First-principles data

We ran HSE on Ta in an interstitial position (Ta_i) in diamond cubic silicon (charge 0, spin 1/2, about C3v symmetry, nucleus: Si with 4 Si at 2.35 to 2.36 Å, 6.09 Å from the atom with the most spin, mean of 6 alike) (remark: sensitive to the k-mesh; the isotropic part lacks core polarization) and found that its ²⁹Si HFC Axx (principal value of smallest magnitude) is -7.03 MHz, its ²⁹Si principal hyperfine coupling constant (intermediate in magnitude) is -7.18 MHz and its ²⁹Si A-tensor eigenvalue of greatest magnitude is -8.65 MHz.